We ran LDA on Hg2Cd4S3Se3 [P3m1, no. 156] (at the lattice parameters of Hg2Zn4S3Se3) (remark: doubtful: the gap is so narrow that the bands may be crossed or inverted) and found that its theoretical bandgap energy is 0.1 eV.

We ran HSE06 on Hg2Mg2SeTe3 [P3m1] and found that its theoretical bandgap energy is 0.5 eV.

When chalcopyrite copper gallium disulfide (uniaxial strain ∥ [110]: -3%) is calculated with SCAN0, the theoretical bandgap energy is 3.1 eV. Measurements on unstrained CuGaS2 (I-42d) find a band gap of 2.49 eV.

We ran HSEsol+SOC on CaCu4In2Sn [R-3m, no. 166] and found that its theoretical bandgap energy is 0.0 eV.

When Rb2LaReN4 [I-4, no. 82] is calculated with HSE06, the theoretical bandgap energy is 2.9 eV.

We ran HSE06+D3(BJ) on ordered GeS0.5Se1.5 [Cm, no. 8] and found that its theoretical bandgap energy is 2.1 eV.

We ran HSEsol on AgAu7CuSn2 [Cm, no. 8] (uniaxial strain ∥ [100]: -1.5%) and found that its theoretical bandgap energy is 0.0 eV.

We ran HSE06 on Sr2AuBiO6 [C2/m, no. 12] and found that its theoretical bandgap energy is 3.1 eV.

We ran r2SCAN on WAlS4 [C2/m, no. 12] (remark: doubtful: the gap is so narrow that the bands may be crossed or inverted) and found that its theoretical bandgap energy is 0.1 eV.

When B4BiAsSb2 [Amm2] is calculated with B3PW91, the theoretical bandgap energy is 1.6 eV.

We ran LDA on monosilane (SiH4) [I-43m, no. 217] and found that its theoretical bandgap energy is 5.5 eV.

When AgCuIn4 [C2/m, no. 12] is calculated with HISS, the theoretical bandgap energy is 0.0 eV.

We ran PBEsol on PbCu3S2Se2 [Fmm2] and found that its theoretical bandgap energy is 0.0 eV.

We ran r2SCAN on LiH2OCl [Pmma] and found that its theoretical bandgap energy is 6.2 eV.

We ran GLLB-SC on orthorhombic-II hafnium dioxide ((001) biaxial strain, ε = -1.5%) and found that its theoretical bandgap energy is 6.0 eV. Experiment gives unstrained HfO2 (phase not stated) a band gap of 5.9 eV.

When InFeGaF6 [C2, no. 5] (moments alternating up-down-up-down) is calculated with HSE06, the theoretical bandgap energy is 3.5 eV.